[HSE06] tetragonal HgMoNi₂ in P4/mmm, #123: elastic constant C33 = 217.3 GPa, elastic constant C44 = 83.22 GPa, Poisson's ratio (Hill average) = 0.342, longitudinal speed of sound in a polycrystal = 4.644 km/s, transverse speed of sound in a polycrystal = 2.276 km/s, elastic Debye temperature = 316.2 K
[PBEsol] monoclinic Na₂Li₂IrO₄ in C2/m, #12: largest spin moment on one atom = 0.517 μB
[MS0] tetragonal MgLa₃Ce₃Sn in P4̄m2, #115: largest spin moment on one atom = 1.196 μB
[r2SCAN] BaLa2O2 in I4/mmm: lattice constant a = 4.184 Å, lattice constant c = 19.83 Å, density = 4.277 g/cm³, mean distance to the nearest neighbour = 2.744 Å, shortest distance between two atoms = 2.384 Å